Calculated properties

formula, space group, system, method, remark, result
monoclinic ZrO2, P21/c, -1.5% (001) biaxial strain, DFT (PBEsol), -, longest O bond length in the first coordination shell 2.251 angstrom; (001) out-of-plane strain 1.581 %
monoclinic ordered Zr0.25Ti0.75O2, Cm, -3% (100) biaxial strain, DFT (PBE), -, longest O bond length in the first coordination shell 2.172 angstrom; (100) out-of-plane strain 3.084 %
SnGeSi2O8, Imm2, at 15 GPa, DFT (PBEsol), -, longest O bond length in the first coordination shell 1.988 angstrom; volume strain εV -5.374 %
triclinic NaMnO2, P-1, -, DFT (PBE), -, longest O bond length in the first coordination shell 1.926 angstrom
monoclinic Mn4ZnO8, C2/m, +0.8% (001) biaxial strain, DFT (PBE), -, longest O bond length in the first coordination shell 2.199 angstrom; (001) out-of-plane strain -0.591 %
monoclinic ordered Ge0.25Si0.75O2, C2, -0.8% strain applied along the [010] axis, r2SCAN meta-GGA, -, longest O bond length in the first coordination shell 1.739 angstrom; average transverse strain 0.020 %
orthorhombic AgCuO4, Imma, -2% strain applied along the [010] axis, DFT (PBE), -, longest O bond length in the first coordination shell 2.075 angstrom; average transverse strain 0.398 %
monoclinic ScAlO3, C2/m, -1% strain applied along the [010] axis, DFT (PBE), -, longest O bond length in the first coordination shell 2.316 angstrom; average transverse strain 0.190 %
Ru3IrO8, Cmmm, "+2% biaxial strain in the (010) plane, other dimensions held", r2SCAN meta-GGA, doubtful, longest O bond length in the first coordination shell 2.028 angstrom
orthorhombic TiNbO4, Cmmm, -, DFT (PBE), -, longest O bond length in the first coordination shell 2.043 angstrom
orthorhombic V2O5, Pmmn, +1% strain applied along the [100] axis, DFT-LDA, -, longest O bond length in the first coordination shell 2.008 angstrom; average transverse strain -0.357 %
Nb2RuIrO8, Cmmm, -, DFT (PBE), -, longest O bond length in the first coordination shell 2.041 angstrom
HfMoO5, Pm, -0.75% biaxial strain in the (001) plane, DFT (PBEsol), -, longest O bond length in the first coordination shell 2.132 angstrom; (001) out-of-plane strain 0.389 %
orthorhombic AuO2, Fmmm, +1.5% (001) biaxial strain, r2SCAN+rVV10, -, longest O bond length in the first coordination shell 1.966 angstrom; (001) out-of-plane strain -1.493 %
orthorhombic TaNb2VO10, Amm2, +1% (100) biaxial strain, DFT (PBEsol), -, longest O bond length in the first coordination shell 1.996 angstrom; (100) out-of-plane strain -0.065 %
monoclinic Li3Mn3SbO8, C2/m, +2.4% (001) biaxial strain, DFT (PBEsol), -, longest O bond length in the first coordination shell 2.446 angstrom; (001) out-of-plane strain -1.176 %
monoclinic Mg2Zn5O7, Cm, +2.4% (001) biaxial strain, DFT (PBEsol), -, longest O bond length in the first coordination shell 2.002 angstrom; (001) out-of-plane strain -2.063 %
orthorhombic ordered Ba0.5Sr0.5TaO3, Amm2, -, DFT (PBE), -, longest O bond length in the first coordination shell 2.114 angstrom
SrPbTi2O6, Pmm2, -, r2SCAN meta-GGA, -, longest O bond length in the first coordination shell 1.998 angstrom
monoclinic Na2H8AsPO10, Pm, at 9 GPa, r2SCAN meta-GGA, -, longest O bond length in the first coordination shell 1.698 angstrom; volume strain εV -14.98 %
monoclinic ordered Ta0.25Nb0.75O2, C2/m, at 10 GPa, DFT (PBEsol), -, longest O bond length in the first coordination shell 2.049 angstrom; volume strain εV -4.167 %
sinoite (Si2N2O), -, at 5 GPa, DFT (PBEsol), -, longest O bond length in the first coordination shell 1.628 angstrom; volume strain εV -4.347 %
BaSrZr2O6, Pmm2, -, r2SCAN meta-GGA, -, longest O bond length in the first coordination shell 2.115 angstrom
orthorhombic Na12Au2CuAgO8, Amm2, -2% (001) biaxial strain, DFT (PBE), -, longest O bond length in the first coordination shell 2.462 angstrom; (001) out-of-plane strain 0.940 %